Calculated properties

Within rev-vdW-DF2, the reaction SiH3N(CH3)2* → SiH2N(CH3)2* + H* on Si-terminated tetragonal WSi2(112) precovered with 18.5 W per nm² (1.24 nm² cell) (remark: this method missed its lab check on clean surfaces' barriers; the saddle has no imaginary mode on a rigid slab; the layer is metastable; it binds differently on the clean surface) is found to have a change in transition-state energy from the clean surface, with both energies relative to the gas of -2.80 eV.

Within GGA-PBEsol, Y,Ge-codoped polar orthorhombic (Pca2_1) HfO₂ with Y on 12.5% and Ge on 6.25% of the cation sites and compensating vacancies on 3.12% of the O sites (at zero stress, single quasirandom Hf₂₆Y₄Ge₂O₆₂ supercell without domain walls, tensor axes: 1 long axis, 3 along P (P = 0 in fluorite)) (remark: not checked against measurements) is found to have a second-order elastic constant C11 of 322 GPa, a second-order elastic constant C22 of 359 GPa, a second-order elastic constant C33 of 345 GPa, a second-order elastic constant C23 of 116 GPa, a second-order elastic constant C13 of 96 GPa and a second-order elastic constant C12 of 124 GPa.

SiH₂Cl₂* → SiHCl₂* + H* on the Si-terminated MnP-type RhSi(011) surface (b < a < c setting) with 12.6 Si nm⁻² preadsorbed (surface cell area 1.58 nm²) was studied in rev-vdW-DF2 (remark: this method missed its lab check on clean surfaces' barriers; the search may have missed a lower arrangement of the layer), where its activation energy (Ea) relative to the adsorbed reactant state equals 0.45 eV, its transition-state energy relative to the separately adsorbed products equals 1.20 eV and its transition-state energy relative to the gas-phase reactant equals 0.03 eV.

The Zr_Si–Zr_Si center in quartz (O₂Si) (No. 154) (total magnetic moment 1 μB for q = +1 and 0 μB for q = 0) was studied in HISS (remark: it has rearranged away from the named sites; the pair isn't bound at some charges; one vibration describes it poorly; such values missed their lab check), where its effective vibrational quantum ħΩ at charge +1 along the generalized coordinate Q between charge states +1 and 0 equals 21 meV, its S (q = 0, from the q = +1 geometry) equals 98, its effective vibrational quantum ħΩ at charge 0 along the generalized coordinate Q between charge states +1 and 0 equals 21 meV and its full width at half maximum of the emission band at 0 K for electron capture at charge +1 equals 0.58 eV.

Si₂Cl₆ adsorbed on Si-terminated Mo₃Si(110) precovered with 7.4 Cl per nm² (surface cell area 1.35 nm²) was studied in r2SCAN+rVV10//rev-vdW-DF2 (remark: the same calculation in rev-vdW-DF2 missed its lab check on clean surfaces), where its adsorption energy ΔE_ads (exothermic negative) equals -0.50 eV.

the Al_Si substitutional defect near the SiO₂/Al₀.₂₅Ga₀.₇₅N interface, polar-face model (depth 5.7 Å in a-SiO₂ from interface 2 with the N face (0001̄) of Al₀.₂₅Ga₀.₇₅N, site with 4 O neighbours) was studied in r2SCAN meta-GGA (remark: one site in one model; shallow levels aren't counted), where its energetically favoured charge state with EF at the top of the Al₀.₂₅Ga₀.₇₅N valence band equals 0.00 e and its charge state with the lowest formation energy for EF at the CBM of Al₀.₂₅Ga₀.₇₅N equals -1 e.

Within r2SCAN+rVV10, COS adsorbed on bare monoclinic ZrO2(-111) (coverage 0.75 per nm², intact) is found to have a total Bader charge summed over the adsorbate atoms, net of nuclear charge of -0.13 e and an adsorption-induced vacuum level shift of 0.44 eV.

Within binary-encounter-Bethe (BEB) theory on G0W0 levels//ωB97X-D3(BJ), gaseous TaH2Cl2 (name: dichlorodihydridotantalum) (remark: not checked against measurements) is found to have a Maxwellian electron-impact ionization rate coefficient at Te = 2 eV of 4.1e-16 m³/s, a Maxwellian electron-impact ionization rate coefficient at Te = 3 eV of 3.1e-15 m³/s, a Maxwellian electron-impact ionization rate coefficient at Te = 5 eV of 1.9e-14 m³/s and a Maxwellian electron-impact ionization rate coefficient at Te = 10 eV of 9.6e-14 m³/s.